Calculated properties

Compound  Symmetry  Case  Method  Remark  Result
Bi1 Co1 Cu1 Sn1  No. 156  -  DFT-LDA  -  calculated E_gap 0.0 eV
Mg6ZrO8  Fm-3m  S substituting for O (5-fold site), 1 in 32  HSE06 hybrid DFT  -  calculated largest energy gap near the Fermi level 5.013 eV; calculated energy separation between the highest filled and lowest empty states 5.013 eV
Ba2TaNbO6  Fm-3m  Fe substituting for Ta, 1 in 4  optB88-vdW  doubtful  density of electronic states g(E) within roughly 0.4 eV on either side of the Fermi level 0.255 states/eV per atom; total spin magnetic moment of the cell 2.327 Bohr magnetons
hexagonal tungsten mononitride  No. 187  substitutional Zr on the W site (Zr_W), 1 out of 18  HSE06 hybrid DFT  doubtful: this method may have relaxed the cell to another structure than the given one  substitution energy -4.1 eV
Ca4 Ir1 O6  No. 167  substitutional Sb on the Ir site (Sb_Ir), 1 out of 4  optB88-vdW  -  total spin magnetic moment of the cell 2 Bohr magnetons; highest spin moment of any atom 0.527 Bohr magnetons
Ni2 Pt2 W1(001) surface  No. 12  slab thickness = 8.6 Å  DFT (PBEsol)  -  workfunction 5.0 eV
As1 Cu1 K2 P1 Rb3  No. 160  -  optB88-vdW  -  effective mass of electrons 0.20 m_e
Hf1 I6 Na2  -  neutral Na vacancy (V_Na) in a sheet, cell size N_atoms = 36  optB88-vdW  -  total spin magnetic moment of the cell 0.994 Bohr magnetons; highest spin moment of any atom 0.118 Bohr magnetons